Simulation summary

Nb₂PdAl₃ intermetallic [P6₃/mmc], (101̄0) surface, 4.5 Å film by DFT (r2SCAN) → work function 4.16 eV
ordered In₀.₈Ga₀.₂As₀.₈Sb₀.₂ [Cm], neutral vacant arsenic site (Va_As) (site 1 of 4), 30-atom cell, from the pure elements by DFT (LDA) (remark: doubtful: it includes the strain energy of another functional's geometry) → formation energy E_f 2.70 eV